DFT results

Crystal & Space group & Theory & Result \\
\hline
rhombohedral Hg3In2Se5S & R3 & r²SCAN+rVV10 & band center ε_4p − E_VBM of occupied Se states -2.40 eV; sulfur 3p occupation number per atom 4.9; band center ε_3p − E_VBM of occupied S states -2.55 eV \\
rhombohedral K2PbZr3O8 & R3m & DFT (r2SCAN) & potassium 3p occupation number per atom 6.0; band center ε_3p − E_VBM of occupied K states -11.92 eV; lead 6s occupation number per atom 1.7; band center ε_6s − E_VBM of occupied Pb states -5.56 eV; lead 6p occupation number per atom 1.1; band center ε_6p − E_VBM of occupied Pb states -2.26 eV \\